Computed values

VW (space group Fd-3m), neutral V-on-W antisite, 32-atom cell / HSE / density of states within about 0.4 eV of the Fermi level 0.849 states/eV per atom
CaZn2Ga3 (space group P6/mmm), aluminum on the zinc site, 1-in-12 replacement / HSE03 / density of states within about 0.4 eV of the Fermi level 0.314 states/eV per atom
SnGe3Si10 (space group R3m), phosphorus on the silicon site (site 7 of 10), 1-in-30 replacement / GFN1-xTB (tight binding) / density of states within about 0.4 eV of the Fermi level 0.173 states/eV per atom
TaPd6Zn (space group P4/mmm) / r²SCAN / density of states within about 0.4 eV of the Fermi level 0.426 states/eV per atom